{"compound": "BaMgNi5P2 (barium magnesium nickel phosphide)", "space_group": "P4/mmm", "method": "PBEsol+DMFT", "largest paramagnetic-state d-shell local moment at long times [Bohr magnetons]": 0.105, "highest instantaneous on-site magnetic moment of the d electrons [Bohr magnetons]": 0.973, "m*/m_band": 1.373}
{"compound": "V7Ru intermetallic", "space_group": "I4/mmm", "system": "-4.5% uniaxial strain along [001], other dimensions held", "method": "PBEsol+DMFT", "largest paramagnetic-state d-shell local moment at long times [Bohr magnetons]": 0.264, "highest instantaneous on-site magnetic moment of the d electrons [Bohr magnetons]": 1.886, "m*/m_band": 1.248}
{"compound": "FeAu12In3", "space_group": "P4/mmm", "method": "PBEsol+DMFT", "largest paramagnetic-state d-shell local moment at long times [Bohr magnetons]": 2.784, "highest instantaneous on-site magnetic moment of the d electrons [Bohr magnetons]": 2.854}
{"compound": "Mn2AlPt intermetallic", "space_group": "P4/mmm", "method": "PBEsol+DMFT", "remark": "not the ground state", "largest paramagnetic-state d-shell local moment at long times [Bohr magnetons]": 3.359, "highest instantaneous on-site magnetic moment of the d electrons [Bohr magnetons]": 3.552}
{"compound": "SrNiCuZn intermetallic", "space_group": "R3m", "method": "PBEsol+DMFT", "largest paramagnetic-state d-shell local moment at long times [Bohr magnetons]": 0.051, "highest instantaneous on-site magnetic moment of the d electrons [Bohr magnetons]": 0.877, "m*/m_band": 1.133}
{"compound": "Na2NiCl5 (sodium nickel chloride)", "space_group": "I4mm", "method": "PBEsol+DMFT", "largest paramagnetic-state d-shell local moment at long times [Bohr magnetons]": 1.023, "highest instantaneous on-site magnetic moment of the d electrons [Bohr magnetons]": 1.395}
{"compound": "NbCoSe2 (niobium cobalt selenide)", "space_group": "P-4m2", "system": "+1.2% biaxial strain in the (001) plane", "method": "PBEsol+DMFT", "largest paramagnetic-state d-shell local moment at long times [Bohr magnetons]": 0.489, "highest instantaneous on-site magnetic moment of the d electrons [Bohr magnetons]": 1.712, "m*/m_band": 1.620}
{"compound": "MnFe6Ge6 (manganese iron germanide)", "space_group": "P6/mmm", "method": "PBEsol+DMFT", "largest paramagnetic-state d-shell local moment at long times [Bohr magnetons]": 3.648, "highest instantaneous on-site magnetic moment of the d electrons [Bohr magnetons]": 3.772}
{"compound": "TiNi3Si2 (titanium nickel silicide)", "space_group": "P-6m2", "method": "PBEsol+DMFT", "largest paramagnetic-state d-shell local moment at long times [Bohr magnetons]": 0.241, "highest instantaneous on-site magnetic moment of the d electrons [Bohr magnetons]": 1.644, "m*/m_band": 1.300}
{"compound": "VMoS2Se2", "space_group": "R3m", "system": "-2.4% biaxial strain in the (0001) plane, other dimensions held", "method": "PBEsol+DMFT", "largest paramagnetic-state d-shell local moment at long times [Bohr magnetons]": 0.453, "highest instantaneous on-site magnetic moment of the d electrons [Bohr magnetons]": 1.829, "m*/m_band": 1.425}
{"compound": "V2FePt5 intermetallic", "space_group": "Cmmm", "method": "PBEsol+DMFT", "largest paramagnetic-state d-shell local moment at long times [Bohr magnetons]": 2.311, "highest instantaneous on-site magnetic moment of the d electrons [Bohr magnetons]": 2.614}
{"compound": "PdAu2 intermetallic", "space_group": "C2/m", "method": "PBEsol+DMFT", "largest paramagnetic-state d-shell local moment at long times [Bohr magnetons]": 0.013, "highest instantaneous on-site magnetic moment of the d electrons [Bohr magnetons]": 0.619, "m*/m_band": 1.021}